{"compound": "trirutile Cr2WO6", "method": "r²SCAN", "cutoff MFP giving half of the total lattice thermal conductivity at 300 K by the BTE with the r2SCAN meta-GGA [nm]": 149.8, "four-phonon scattering fraction for heat-carrying modes at 300 K from the Boltzmann transport equation with r2SCAN [%]": 3.0}
{"compound": "Rb2CrO3", "space_group": "Cmcm", "method": "r2SCAN+U", "V/N [Å3/atom]": 19.9}